Computed values

When an O atom (of a hydroxyl; neighbours Ga at 1.91 Å (which has 5 O), In at 2.22 Å (5 O), Ga at 2.30 Å (5 O); H at 1.022 Å; 1.02 Å from the defect) at interstitial H (charge +1; as a hydroxyl; nearest metals Ga at 2.3 Å, In at 2.5 Å, In at 2.5 Å, Ga at 2.6 Å and Ga at 2.8 Å) in non-crystalline In–Ga–Zn oxide with [In]:[Ga]:[Zn] = 1:4:1 is calculated with r2SCAN (remark: not checked against measurements; a learned potential made the glass; without the cell's charged background, about 0.2 eV higher per unit of positive charge; with the core hole its sign may differ), the initial-state O 1s core-level shift (CLS) from the mean O binding energy in the defect-free film is 0.93 eV and the ΔE_B(O 1s, initial state) with respect to the same site in the defect-free cell is 1.28 eV.
When an O atom (bonded to 3 In; 3.43 Å from the defect) at an O vacancy (charge 0; the missing O was bonded to 2 Ga; nearest metals Ga at 1.6 Å, Ga at 1.7 Å, Ga at 2.6 Å, In at 3.3 Å and In at 3.5 Å) in indium gallium oxide (amorphous, 1 In per 2 Ga) is calculated with r2SCAN (remark: not checked against measurements; a learned potential made the glass; with the core hole its sign may differ), the initial-state O 1s core-level shift (CLS) from the mean O binding energy in the defect-free film is -0.40 eV and the ΔE_B(O 1s, initial state) with respect to the same site in the defect-free cell is 0.02 eV.